[harmonic transition-state theory on r²SCAN+rVV10//rev-vdW-DF2] Si2H6* → SiH3SiH2* + H* on acac-precovered Rh(211) (1.7 acac/nm²), 1.78 nm² cell, acac: acetylacetonate (remark: the same calculation in rev-vdW-DF2 missed its lab check on clean surfaces' barriers; only an estimate, as no saddle converged; the slab's lower magnetic state isn't used): log10 of the reverse rate coefficient in s⁻¹ per surface site at 300 °C, for unit coverages of the reacting species = -23.8, log₁₀ of the reaction probability per gas-surface collision at 300 °C, without blocking by the layer = -16.2
[DD-RSH-CAM] α-BeO, substitutional Na impurity at the Be site (NaBe) (remark: a lower state may be missing; this method missed its lab check on levels): zero-phonon transition energy for electron capture by the q = 0 defect = 9.06 eV, relaxation energy for electron capture in charge state 0 = 1.63 eV, average phonon energy ⟨ħω⟩ for electron trapping at a defect of charge 0 = 106 meV, Huang–Rhys factor (lower bound) for electron capture in the 0 charge state = 15.3, classical barrier height E_b for radiationless electron capture at defect charge 0 = 8.45 eV, PL peak position for radiative electron capture by the 0 charge state = 7.43 eV
[DFT-r2SCAN] amorphous indium zinc oxide with an atomic In:Zn ratio of 2:1, In atom (neighbours O at 2.06, 2.11, 2.19 and 2.33 Å; nearest metal In at 3.26 Å; 1.96 Å from the defect) with the most spin in its sphere at an O vacancy with one H 3.3 Å away (charge 0; as H on metal; the missing O was bonded to 1 In and 2 Zn; the metals nearest to the vacant site are In at 2.0 Å, In at 2.0 Å, In at 2.6 Å, In at 2.7 Å and In at 3.8 Å) (remark: not checked against measurements; a learned potential made the glass; it may ionize in a larger cell; this method's Ga and In couplings were 30 to 70% too small in two measured radicals; the isotropic part lacks core polarization; this form is never the stable one in HSE06): isotropic hyperfine parameter a for In-115 = 1789 MHz, principal ¹¹⁵In hyperfine coupling constant of least magnitude = 1726 MHz, ¹¹⁵In A-tensor principal value (middle by absolute value) = 1729 MHz, largest-magnitude eigenvalue of the In-115 hyperfine matrix = 1912 MHz
[DFT-r2SCAN] Re (space group P6_3/mmc), freestanding 0.67 nm (0001) film, 3 atomic layers, 300 K, current along [11-20] (remark: not checked against measurements): ballistic conductance per unit width G/W = 15.4 G₀/nm, ballistic conductance normalised to cross-sectional area = 1.78 ×10¹⁵ S/m², ballistic conductance per area normalized to the bulk value = 1.60, conductivity normalised by its bulk value at the same constant τ = 1.61
[DFT-r2SCAN] F diffusion along the (11-24)[1-100] symmetric tilt grain boundary in hcp Ru (remark: this method missed its lab check): migration activation energy E_m of the F interstitial along [1-100] = 1.25 eV, migration activation energy E_m of the F interstitial along [22-4-3] = 1.26 eV
[rev-vdW-DF2//r²SCAN+rVV10] GaN(10-10) with every surface Ga capped by one NH2 and every surface N by one H, reaction N-GaMe2* + N2H4 → N-GaMe(NHNH2)* + CH4 (co-reactant's ligand exchange; following N-H* + GaMe3 → N-GaMe2* + CH4; the grafted Ga is bonded to one N and one NH2 of the surface), 0.99 nm² cell (remark: r2SCAN+rVV10 missed its lab check on barriers): intrinsic activation energy (adsorbed state to transition state) = 1.84 eV, ΔE_TS (vs. separated reactants) = 1.28 eV, transition-state energy relative to the adsorbed products = 2.20 eV, effective barrier with desorption included (largest climb from any state to a later one along the reaction path) = 1.84 eV
[DFT-HSE06] Cu2O (space group Pn-3m), substitutional Na impurity at the Cu site neighboring a substitutional Zn impurity at the Cu site (NaCu–ZnCu), in its lowest form at each charge (remark: the supercell may bias an open shell's anisotropy; not checked against measurements): ΔE^f (q = 0, hydrostatic, ΔV/V_0 = +1.5%) = -106 meV, change in defect formation energy at -2% biaxial strain in the (001) plane, most favorable orientation, charge state 0 = 22 meV, change in defect formation energy at +2% biaxial strain in the (001) plane, most favorable orientation, charge state 0 = -66 meV, ΔE_form (-1% strain, uniaxial stress ∥ [110], q = 0, most stable orientation) = 0 meV, ΔE_form (+1% strain, uniaxial stress ∥ [110], q = 0, most stable orientation) = -18 meV
[harmonic transition-state theory on r²SCAN+rVV10//rev-vdW-DF2] Cl transfer from AlCpCl2* to the surface, AlCpCl2* → AlCpCl* + Cl*, on IrAl(110), Al/Ir-terminated (remark: the same calculation in rev-vdW-DF2 missed its lab check on barriers; an adsorbate's ring lies on the surface, and has nearly left its metal; the saddle has no imaginary mode on a rigid slab): log10 k_f(200 °C) in s⁻¹ = 9.1, log10 k_f(300 °C) in s⁻¹ = 9.7, log10 k_f(400 °C) in s⁻¹ = 10.1, log10 of the reverse rate coefficient in s⁻¹ per surface site at 300 °C, for unit coverages of the reacting species = 9.2
[r²SCAN molecular dynamics] amorphous Al2O3 bearing F, in a rearranged configuration, one impact of a neutral 25 eV Ar atom, incident along the normal, aimed at a point 0.1 Å from the highest Al atom, on a line that passes 0.84 Å from F 1.3 Å above the top and 0.10 Å from Al at the top, slab at 0 K (remark: one trajectory, not a mean; a learned potential made the glass): largest depth attained by Ar along the inward normal from the uppermost host atom (negative above it) = -1.19 Å, smallest projectile–Al internuclear distance during the collision = 1.79 Å, smallest projectile–F internuclear distance during the collision = 1.65 Å, smallest projectile–O internuclear distance during the collision = 2.06 Å, maximum recoil energy E_r,max of Al slab atoms = 3.23 eV, maximum recoil energy E_r,max of O slab atoms = 1.77 eV
[PW6B95-D3(BJ)//ωB97X-D3(BJ)] gaseous Ni(C2H5)Cl: singlet–triplet energy difference (triplet minus singlet) = 9.3 kJ/mol
[r²SCAN+rVV10] P42/nmc tetragonal Hf0.25Zr0.75O2, Al on 12.5% of cation sites, compensating O vacancies on 3.12% of O sites, stress-free, one quasi-random Zr21Hf7Al4O62 cell (remark: the tetragonal cell is distorted, and is tetragonal only on average): effective coordination number of Al = 4.3, mean bond length around Al = 1.826 Å, effective coordination number of Zr = 6.6, mean bond length around Zr = 2.143 Å, effective coordination number of Hf = 6.7, mean bond length around Hf = 2.131 Å
[rev-vdW-DF2] solid Sr(C13H22N)2 (C13H22N has SMILES Cc1c(C)c(CCN(C)C)[c-](C)c1C), molecular crystal, space group R-3c, 6 formula units per primitive cell, hypothetical packing copied from the Ba analogue: average strontium–carbon bond length = 2.834 Å, average strontium–nitrogen bond length = 2.772 Å, nearest C–H distance between neighboring molecules = 2.74 Å, smallest intermolecular C–C separation = 3.39 Å, smallest intermolecular H–H separation = 2.29 Å